First-principles data

| Compound | Symmetry | System | Functional | Remark | Result |
|---|---|---|---|---|---|
| Co3Ag2Al | C2/m | - | EAM (force field) | without LO-TO splitting | highest phonon wavenumber at q = 0 (without LO–TO splitting) 299 cm^-1 |
| ordered In0.25Ga0.75As | Pm, #6 | neutral As-site vacancy (site 3 of 4), periodic cell with 32 atoms | r²SCAN+rVV10 | - | calculated E_LUMO − E_HOMO 0.000 eV |
| MgCd4S2Te3 | R3m | (11-20) surface, 6.6 Å film | r²SCAN | - | mean nearest-neighbour distance 2.590 Å; vertical distance between the film's topmost and bottommost nuclei 5.124 Å; shortest interatomic distance d_min 2.364 Å |
| Nb3VN4 | P3m1, #156 | neutral N-site vacancy (site 3 of 4), 32-atom supercell, referenced to the pure elements | SevenNet-0 (machine-learned potential) | - | energy of formation 1.91 eV |